Calculated properties

- step HCOOH* → COOH* + H* on hfac-precovered Ru(0001) (1.3 hfac/nm²), 1.59 nm² cell, hfac: hexafluoroacetylacetonate: harmonic transition-state theory on r²SCAN+rVV10//rev-vdW-DF2 (remark: the same calculation in rev-vdW-DF2 missed its lab check on clean surfaces' barriers; any barrier to entering the layer is left out) log10 of the probability of reaction per impinging gas molecule at 300 °C, provided the layer does not block it 0.0